Simulation summary

compound  system  theory  remark  O 1s BE (vs. E_vac of the adsorbate-free surface, one-point calibration to experiment) [eV]
GaN(0001) with 75% NH₂ and 25% NH₃ on the top-layer Ga sites  O atom (in C5HF6O2, which has no bond to the surface; bonded to C; accepting an H bond from N; one of 2 alike) of reacted hexafluoroacetylacetone (enol) (split into C5HF6O2 (with no bond to the surface) and H (on N)), coverage 0.95 × 10¹⁴ cm⁻²  HSE06 ΔSCF on r2SCAN+rVV10 geometries  its lab check passed, but had no case like this; the slab has an unscreened polarization field; the slab's own field lowers the top's lines by roughly 0.2 eV against the substrate's; other products may be lower  535.19